DFT results

crystal, case, method, remark, result
O vacancy with 2 N in place of 2 O beside it near the interface of amorphous SiO2 on β-Ga2O3(-201), 1.0 Å into the β-Ga2O3 from interface 1, r²SCAN, one site in one model; one charge is only metastable; the same calculation in HSE06 missed its lab check, (-1/-2) CTL referenced to the VBM of β-Ga2O3 3.18 eV
O vacancy with 2 N in place of 2 O beside it near the interface of amorphous Al2O3 on β-Ga2O3(-201), 1.1 Å into the β-Ga2O3 from interface 1, TASK, one site in one model; involves a charge at which two N have bonded as N2 or its anion; the defect moves or rebonds away from this site; includes a wider rearrangement of the stack; the same calculation in HSE06 missed its lab check, (+6/+4) CTL referenced to the VBM of β-Ga2O3 1.08 eV